Calculated properties

| Formula | Symmetry | Case | Functional | Remark | Result |
|---|---|---|---|---|---|
| TlHHfF6 | P1 | - | DD-r2SCANH | - | calculated direct band gap 9.343 eV |
| Sc2Ru3Sn intermetallic | Cmmm | - | hybrid DFT (HSE06) | without LO-TO splitting | ω_max(Γ) 274 1/cm |
| lead tin telluride (Pb3SnTe4) | C2/m | - | DFT (r2SCAN) | doubtful | hole effective mass (harmonic mean over directions) 0.108 m0 |
| MgIn2ZrN4 | I-42m | - | DFT (r2SCAN) | - | electron band mass 0.33 m0 |
| ZrV2C | Cmcm | - | DFT-PBEsol | - | Debye characteristic temperature from elastic data 583.8 K |
| NbMoCN | P21/m | on the lattice of TiNbCN | optB88-vdW | - | electronic DOS in a window of about ±0.2 eV centered on the Fermi energy 0.431 states/eV per atom |
| Cu2MgGeSe4 | I-42m | -3% uniaxial strain along [001] | DFT (r2SCAN) | without LO-TO splitting | ω_max(Γ) 283 1/cm |
| TaNb2 intermetallic | Cmcm | - | PET-MAD-S 1.6 (machine-learned potential) | - | lowest optical-branch frequency at the BZ center (negative for an imaginary mode) 70.33 1/cm |